Crystal; Symmetry; System; Functional; Remark; Result
YPt; Cmcm, no. 63; -; DFT-r2SCAN; -; net spin moment 0.0 μB/atom
NaTlF4; P4/mmm, no. 123; -; DFT-r2SCAN; -; net spin moment 0.0 μB/atom
Tl5GaS4; P-1, no. 2; -; DFT-HSE06; -; calculated minimum direct band gap 1.89 eV
CrVO4-type InPO4; Cmcm; gap: HSE06, wavelength: 589, thickness: 500; DFT-r2SCAN; -; calculated Kane energy at the minimum direct band gap 0.13 eV
YScZr3Te; Cmcm, no. 63; -; DFT-r2SCAN; -; atomic volume 24 Å3/atom
double perovskite Ba2MgTeO6; -; -; r2SCAN+rVV10; -; enthalpy of formation -2.6 eV per atom
BeInF3; Pbcm, no. 57; -; r2SCAN+rVV10; -; atomic volume 14 Å3/atom
InCl3; C2/m; interstitial H; r2SCAN+rVV10, against HSE06's band edges; -; "trap depth of the deepest defect level, relative to the nearest band edge 1.01 eV; donor level of interstitial hydrogen below the conduction-band minimum 1.01 eV; acceptor level above the VBM 3.91 eV"
Ge-doped GaAs (10^17.9 cm⁻³) grown at 1000 °C with an anion share of 0; -; -; VASP (PBEsol); in holes, at the solubility limit; log₁₀(doping limit/cm⁻³) 20.47
Li3CuTe2; Ibam; -; DFT-r2SCAN; -; enthalpy of formation -0.9 eV per atom
LaRhS; P213; -; DFT-PBE; -; net spin moment 0.0 μB/atom
Ta9P; P4/nmm, no. 129; -; r2SCAN+rVV10; -; atomic volume 17 Å3/atom